Task: estimate the ωB97M-V/SMD//B3LYP-D4 result for the first transition state in the aqueous cleavage of the Si-O bond of Si(CH3)(OH)2-OSiH3 (a cluster model of a low-k organosilicate) by F⁻ (4 further explicit waters, etchant at 1 mol/L, associative path; at this point: Si-F forms).
Answer: Si-O Wiberg bond order (bond to the leaving group) 0.63, intrinsic atomic orbital charge on the central Si 1.80 e, intrinsic atomic orbital charge on the leaving O -1.03 e and Si-F Wiberg bond order (forming bond) 0.24

Q: What does DFT-HSE06 give for the silicon vacancy neighboring hydrogen at an interstitial site in 4H-SiC [P6_3mc] (ground-state configuration in each charge state) (remark: not checked against measurements)?
A: The change in formation energy at a hydrostatic volume change of -1.5% (charge -2, Fermi level at the valence band top) is 80 meV, the change in formation energy at a hydrostatic volume change of +1.5% (charge -2, Fermi level at the valence band top) is -93 meV, the change in formation energy at -2% biaxial strain in the (001) plane (charge -2, Fermi level at the valence band top) is -65 meV, the change in formation energy at +2% biaxial strain in the (001) plane (charge -2, Fermi level at the valence band top) is -434 meV, the change in formation energy at -1% strain under uniaxial stress along [100] in the most favourable orientation (charge -2, Fermi level at the valence band top) is -130 meV and the change in formation energy at +1% strain under uniaxial stress along [100] in the most favourable orientation (charge -2, Fermi level at the valence band top) is -130 meV.

Task: estimate the DFT-r2SCAN result for tantalum on the aluminum site in AuAl2 [Fm-3m] (remark: not checked against measurements).
Answer: solution energy (against bulk Ta and bulk Al) 1.91 eV

Q: What does DFT-r2SCAN give for Al on Cd's site at the Te core of the Frank partial of interstitial type in CdTe [F-43m] (b = 1/3⟨111⟩, ξ = ⟨110⟩, SF plane (111), best core geometry from the search, supercell length 18.5 Å per defect along the line) (remark: not checked against measurements; includes the potential of a charged line, which depends on the cell)?
A: The transition level above the bulk valence band (+1/-1, at the core) is 0.81 eV.

Q: What does ωB97M-V//r²SCAN+rVV10 give for the reaction Ga(CH3)3(g) + NH2* → NH(Ga(CH3)2)* + CH4(g) (exchange with a surface group; the two bonds swap partners) at a surface Al atom on otherwise adsorbate-free AlN(10-10) surface (co-adsorbed H on an adjacent N, slab supercell with 1.23 nm² surface area per side) (remark: not checked against measurements; other bonds change too; the reference surface relaxed to a lower form; the surface rearranged as it relaxed)?
A: The reaction energy (from the separated reactants to the separated products) is -1.67 eV and the reaction energy (from the separated reactants to the adsorbed products, before desorption) is -1.34 eV.

Q: What does RPBE + harmonic transition-state theory on rescaled rev-vdW-DF2 geometries and vibrations give for outward diffusion of O at the Pd(111) surface (the most weakly bound atom of an adsorbed layer of 5.0 O atoms/nm² (3 per cell), with the others left on the surface, from its most stable site 2.15 to 4.3 Å deep to that up to 2.15 Å deep) (remark: not checked against measurements)?
A: The log10 of the rate constant in s⁻¹ (200 °C) is 3.9, the log10 of the rate constant in s⁻¹ (300 °C) is 5.5 and the log10 of the rate constant in s⁻¹ (400 °C) is 6.6.

Q: What does HISS give for Ti on Si's site near the interface of pseudomorphic Si0.75Ge0.25 on Si(001) (interface 1, 2.1 Å into Si0.75Ge0.25, 4×Si coordination) (remark: one site in one model)?
A: The transition level above valence band of Si0.75Ge0.25 (0/-1) is 0.65 eV.

Task: estimate the r²SCAN ΔSCF on r²SCAN+rVV10 geometries result for a Si atom (in a molecule with no bond to the surface; bonded to 3 H and N) of intact adsorbed SiH3(NiPr2) on bare (111)-oriented iridium surface (adsorbed at a surface density of 0.98 × 10¹⁴ per cm²) (remark: not checked against measurements; at best metastable, as a reacted form is lower; the hole is probably overscreened in this small cell).
Answer: core-level Si 2p3/2 binding-energy shift (relative to Si bonded to 3 H and N in gaseous SiH3(NiPr2), after adding the adsorbate-free surface's work function) -0.31 eV and final-state (screening) part of the Si 2p3/2 shift (relative to Si bonded to 3 H and N in gaseous SiH3(NiPr2), after adding the adsorbate-free surface's work function) -1.03 eV

Task: estimate the r²SCAN-D4//ωB97X-D3(BJ) result for the gas-phase dissociative ionization e⁻ + Ge(MeCp)2 → Ge(MeCp)⁺ + MeCp + 2 e⁻ (remark: not checked against measurements).
Answer: thermochemical threshold energy at 0 K 7.52 eV

Task: estimate the DFT-HSE06 result for the V_O + 2F defect close to the orthorhombic HfO2(100)/amorphous SiO2 interface (at a depth of 0.3 Å in orthorhombic HfO2, measured from interface 1) (remark: one site in one model).
Answer: net spin moment (charge state +2) 0.00 μB

Task: estimate the DFT-r2SCAN result for an O atom (bonded to 3 Ga and 1 Zn at 1.93 to 2.05 Å) in a-InGaZnO (In:Ga:Zn = 1:4:1) (defect-free, melt-quenched sample 7) (remark: such values missed their lab check; a learned potential made the glass; the sign means little, as η is near 1).
Answer: quadrupole coupling C_Q of ¹⁷O 1.16 MHz and field-gradient asymmetry η 0.96

Task: estimate the ωB97X-D3(BJ) result for the reactant complex of the gas-phase ligand exchange Ni(tmeda)Cl2 + Al(C2H5)3 → Ni(tmeda)(C2H5)Cl + Al(C2H5)2Cl (triplet; tmeda: tetramethylethylenediamine).
Answer: Al-Cl distance (bond that the reaction forms) 2.28 Å and Al-Cl Mayer bond order (bond that the reaction forms) 0.61

Q: What does harmonic transition-state theory on r²SCAN+rVV10//rev-vdW-DF2 give for the elementary step CH3CH2OH(ad) → CH2CH2OH(ad) + H(ad) on acac-modified Ru(0001) (ligand density 2.5 nm⁻²) (1.59 nm² cell, acac: acetylacetonate) (remark: the same calculation in rev-vdW-DF2 missed its lab check on clean surfaces' barriers; any barrier to entering the layer is left out)?
A: The log10 of the reaction probability per collision from the gas (300 °C, if the layer doesn't block it) is -1.7.

Task: estimate the harmonic transition-state theory on r²SCAN+rVV10//rev-vdW-DF2 result for AlH(CH3)2* → Al(CH3)2* + H* on I-precovered, Al-terminated Al3Ti(110) (6.4 I/nm²) (supercell area of 1.4 nm²) (remark: the same calculation in rev-vdW-DF2 missed its lab check on clean surfaces' barriers; the surface itself rearranges; the layer rearranges into a lower form than its reference; an adsorbed state may be short-lived; the layer has a lower arrangement that the search missed; the barrier may be far too high, as the path may not begin at the reactant's lowest pose; counts from the reactant's rearranged layer; the top may be too high, as its layer is in a higher form than the reactant's).
Answer: log10 of the forward rate constant in s⁻¹ (200 °C) 10.3, log10 of the forward rate constant in s⁻¹ (300 °C) 10.6 and log10 of the forward rate constant in s⁻¹ (400 °C) 10.8

Task: estimate the DFT-HSE06 result for a substitutional oxygen dopant neighboring a substitutional sulfur dopant in C [Fd-3m] (charge +1, spin 1/2, about Cs symmetry, nucleus: C with 4 C at 1.48 to 1.55 Å, 1.48 Å from the atom with the most spin, mean of 2 alike).
Answer: principal ¹³C hyperfine value (smallest in size) -25.6 MHz, principal ¹³C hyperfine value (middle in size) -28.9 MHz, principal ¹³C hyperfine value (largest in size) -30.1 MHz and core-polarization part of the isotropic ¹³C hyperfine coupling 3.11 MHz

Task: estimate the r²SCAN on HSE06 geometries result for fluorine on the oxygen site neighboring fluorine on the oxygen site in rutile (TiO2) (charge +1, spin 1/2, about C1 symmetry, nucleus: O with 3 Ti at 1.90 to 2.03 Å, 2.03 Å from the atom with the most spin) (remark: this charge is never the stable one).
Answer: quadrupole coupling eQVzz/h of ¹⁷O 1.23 MHz and net spin on the atom (in its Voronoi cell) 0.008 electrons

Task: estimate the harmonic transition-state theory on optB88-vdW//rev-vdW-DF2 result for the elementary reaction MoCl5(ads) + SiI3(ads) → MoCl4(ads) + SiClI3(ads) on Mo/Si-terminated tetr-MoSi2(110) (remark: the same calculation in rev-vdW-DF2 missed its lab check on barriers).
Answer: log10 of the forward rate constant in s⁻¹ (200 °C, per site at unit coverages) 2.9, log10 of the forward rate constant in s⁻¹ (300 °C, per site at unit coverages) 4.7, log10 of the forward rate constant in s⁻¹ (400 °C, per site at unit coverages) 5.9 and log10 of the backward rate constant in s⁻¹ (300 °C, per site at unit coverages) 4.0

Task: estimate the DFT-r2SCAN result for the fluorine-on-oxygen substitutional defect in InGaZnO4 (amorphous) (oxygen site, original nearest neighbors: Ga 1.92 Å, Zn 1.94 Å, Zn 1.99 Å, Zn 2.06 Å) (remark: a learned potential made the glass; not checked against measurements; one site in one model).
Answer: Fermi level, counted upwards from the conduction band minimum, at which the ion takes two electrons and parts into a neutral O vacancy and a distant ion (charge +1) 0.82 eV

Q: What does DFT-PBEsol give for diffusion of the Ir vacancy along the coincidence interface of IrAl(110) with Ta-terminated WC-type TaN(0001) (periodic interface cell with 9:16 surface cells, 5.9° between the lattices, TaN strain -0.4% × -4.2%) (remark: the same calculation in r2SCAN missed its lab check; an idealized interface)?
A: The migration barrier in the easiest direction minus the bulk's, plus the segregation energy is -0.02 eV.

Q: What does HSE06 on r²SCAN geometries give for a Ga atom (bonded to 4 O at 1.84 to 1.88 Å) in amorphous In-Ga oxide (In:Ga = 2:1) (defect-free, quenched sample 7) (remark: such values missed their lab check; a learned potential made the glass)?
A: The quadrupole coupling C_Q of ⁷¹Ga is 30.1 MHz.

Q: What does dielectric-dependent r²SCAN hybrid on r²SCAN geometries give for Cu interstitial at the Sb-core 90° Shockley partial dislocation in GaSb [F-43m] (Burgers vector 1/6⟨112⟩, line along ⟨110⟩, glide plane (111), core structure: glide set, with the double-period reconstruction, one defect per 17.3 Å of line) (remark: the same calculation in r2SCAN missed its lab check in Si; the core shifts or is rebuilt, so it depends on the defects' spacing; includes the potential of a charged line, which depends on the cell; an electronic state is unsure)?
A: The binding energy to the dislocation (positive if they attract, Fermi level at mid-gap, charge -3 at the core and +1 in the bulk) is 1.11 eV.

Q: What does DFT-HSE06 give for Ca on Al's site next to Ga on Al's site in alpha-Al2O3 [R-3c] (charge 0, spin 1/2, about C1 symmetry, nucleus: O with 3 Al at 1.87 to 2.00 Å, with the most spin)?
A: The net p spin on the atom (in its PAW sphere) is 0.473 electrons.

Task: estimate the PBEsol + spin-orbit coupling + Landauer transport result for B solute at the Σ19(116)[1-10] symmetric tilt GB in bcc W (interstitial, 3.23 solute atoms/nm²) (remark: the same calculation in r2SCAN missed its lab check on pure metals' clean boundaries; the functionals differ widely on the added resistance; may not be converged).
Answer: specific resistance added to the clean boundary's -0.010 fΩ m², specific resistance 1.41 fΩ m², mean electron reflection probability 53.4 % and Landauer conductance per area 0.3785 ×10¹⁵ S/m²

Q: What does ωB97M-V/SMD//B3LYP-D4 with 12 explicit outer waters give for the [Bi(H3SiO4)(OH)(H2O)5]⁺ cation in water (pentagonal bipyramidal, singlet, ligand bound by 1 O, protonated at O ×3; ligand, in any protonation state: silicate)?
A: The total intrinsic atomic orbital charge on the outer waters is 0.32 e.

Task: estimate the DFT-PBEsol result for the band of the bend of NH bonded to two Si (3 modes per cell) at the reacting site before the step N-H* + HfCl4 → N-HfCl3* + HCl on β-Si3N4(0001) covered with NH2 (6.0 nm⁻²) and NH (6.0 nm⁻²) (1.5 nm² surface cell) (remark: such values missed their lab check in r2SCAN+rVV10).
Answer: harmonic wavenumber (intensity-weighted mean) 1188 cm-1

Q: What does HSE06 ΔSCF on r²SCAN+rVV10 geometries give for a surface Zn atom (bonded to 2 F and O, and to C of the adsorbate; 1.2 Å below the adsorbate-free surface's top heavy atom) beside reacted AlMe2Cl (split into C2H6Al (on F, O and Zn) and Cl (on Zn)) on fluorinated wurtzite-phase ZnO(10-10) carrying 11.9 F/nm² (adsorbed at a surface density of 0.75 × 10¹⁴ per cm²) (remark: its lab check passed, but had no case like this; the surface is metastable, as it has a lower form; its calibration, in a metal, may not carry over; other products may be lower)?
A: The core-level Zn 2p3/2 binding energy (from the vacuum level of the adsorbate-free surface, calibrated to one measured line) is 1028.48 eV.

Q: What does BEEF-vdW on rev-vdW-DF2 geometries give for an ordered monolayer of the alcohol C18H38O (R-OH → RO* + H*, R = octadecyl, H* on a surface anion) on bare monoclinic ZrO2(001) (3.73 molecules per nm², 1 per cell) (remark: this kind of calculation missed its lab check; such changes were mostly too negative; the surface may rebuild to a lower form)?
A: The change in work function on coating (the step in the vacuum level, with no band bending) is -1.27 eV.

Q: What does r²SCAN+rVV10 give for wurtzite-structure AlN containing 8.33 at.% zinc and 8.33 at.% hafnium relative to total cations (+2% biaxially strained (0001) film, disorder represented by a single Al40Zn4Hf4N48 SQS, concerted polarization flip through the flat-layered hexagonal structure) (remark: not checked against measurements)?
A: The switching barrier is 228.7 meV per formula unit, the energy of the reversed state relative to the start, with the dopants left in place is -0.4 meV per formula unit and the spontaneous polarization (half the charge switched along c) is 115.2 μC/cm².

Task: estimate the r²SCAN with HSE06 band edges result for Pd on Ta's site in Ta3N5 [Cmcm] (on the 4c site with 6 N neighbours at a mean 2.08 Å) (remark: a further charge may be stable).
Answer: highest stable charge 3 e

Q: What does optB88-vdW//rev-vdW-DF2 give for the C–O cleavage step CO(a) → C(a) + O(a) on the Mo(321) facet precovered by CO at a surface density of 9.0 per nm² (supercell area of 1.11 nm²) (remark: the same calculation in rev-vdW-DF2 missed its lab check on clean surfaces' barriers; the layer has a lower arrangement that the search missed; the surface itself rearranges; counts from the reactant's rearranged layer; the search may have missed a lower arrangement of the layer; no saddle was found on the path)?
A: The energy of the proposed path's top less that on the clean surface, both relative to the gas is 0.32 eV.

Q: What does RPBE give for a Σ9 (221)[1-10] symmetric tilt grain boundary in face-centred cubic Cu with Pb replacing Cu at the boundary (boundary area 0.39 nm² per lead atom, laterally clamped tension normal to the boundary at 0 K, bicrystal with 80 sites, least width 5.1 Å, boundary spacing 12 Å, clean bicrystal length as gauge length, tension counted positive)?
A: The normal stress (at 13.5% strain) is 7.8 GPa and the normal stress (at 15% strain) is 6.9 GPa.

Task: estimate the DFT-HSE06 result for boron on the magnesium site neighboring hydrogen at an interstitial site in MgO (charge +1, spin 1/2, about Cs symmetry, nucleus: H with 1 O at 1.15 Å, part of the defect, 1.56 Å from the atom with the most spin) (remark: this charge is never the stable one).
Answer: isotropic ¹H hyperfine coupling a 191 MHz, axial ¹H hyperfine coupling b (A∥ = a + 2b) 44.0 MHz, net spin on the atom (in its Voronoi cell) 0.267 electrons, net s spin on the atom (in its PAW sphere) 0.052 electrons and net p spin on the atom (in its PAW sphere) 0.025 electrons